| Crystal | System | Functional | Remark | Standard deviation over samples of the lowest formation energy plus long-range migration barrier (charge +1) [eV] |
|---|---|---|---|---|
| interstitial H in amorphous InGaZnO4 of low density (4.75 g/cm³) | Fermi level at the conduction band minimum, against ½H2 | HISS | a learned potential made the glass; the activation energy is too high, to judge by measurements | 0.16 |
| interstitial H in amorphous In2O3 (in cells of 150 atoms) | EF − E_CBM = 0, Δμ = 0 with respect to ½H2 | DD-PBE0 | a learned potential made the glass; the activation energy is too high, to judge by measurements on In-Ga-Zn oxides | 0.07 |
| a-In-Ga-O (In:Ga = 3:1) containing an H_i defect | EF − E_CBM = 0, Δμ = 0 with respect to ½H2 | HISS | a learned potential made the glass; the activation energy is too high, to judge by measurements | 0.10 |